First-principles data

Compound & Space group & Method & Shear modulus [GPa] & Elastic modulus (E) [GPa] \\
\hline
Rb2MoO4 & Fd-3m & r2SCAN+rVV10 & 21 & 54 \\
AgAuSe & P2₁/m & r2SCAN & 12 & 32 \\